Formula & System & Method & Remark & Result \\
\hline
free-standing ZrO₂ slab (parent phase: tetragonal P42/nmc, orientation: (101), cation layers: 5) & uncapped and unpassivated, modeled in a 1×2 cell, hkl referred to a 3.6 × 3.6 × 5.2 Å unit cell & r2SCAN+rVV10 & not checked against measurements & out-of-plane distance between metal-ion layers 1 and 2, numbered from each free surface and averaged over the two 2.916 Å; out-of-plane distance between metal-ion layers 2 and 3, numbered from each free surface and averaged over the two 2.953 Å \\
a free-standing (111) film of 5 cation layers cut from polar orthorhombic (Pca21) Hf0.5Zr0.5O2 & polar axis c, Hf and Zr in alternate planes, at +3% biaxial strain, with 1 × (OH⁻ added on the positive face and H⁺ added on the negative face) per 48 Å² cell & r2SCAN+rVV10 & not checked against measurements & separation of cation layers 1 and 2 (layer 1 at the face with positive polarization charge) 2.866 Å; separation of cation layers 2 and 3 (layer 1 at the face with positive polarization charge) 2.873 Å; separation of cation layers 3 and 4 (layer 1 at the face with positive polarization charge) 2.875 Å; separation of cation layers 4 and 5 (layer 1 at the face with positive polarization charge) 2.861 Å \\
free-standing HfO₂ slab (parent phase: tetragonal P42/nmc, orientation: (110), cation layers: 7) & indexed with a = 3.6 Å, b = 3.6 Å, c = 5.2 Å, no adsorbates, symmetry imposed & r2SCAN+rVV10 & not checked against measurements; keeps its phase only while its symmetry is held & out-of-plane distance between metal-ion layers 1 and 2, numbered from each free surface and averaged over the two 2.587 Å; out-of-plane distance between metal-ion layers 2 and 3, numbered from each free surface and averaged over the two 2.554 Å; out-of-plane distance between metal-ion layers 3 and 4, numbered from each free surface and averaged over the two 2.536 Å \\